## Si:H (3 extra H, geometry 963356)
PBEsol results
energy from the start: -0.26 eV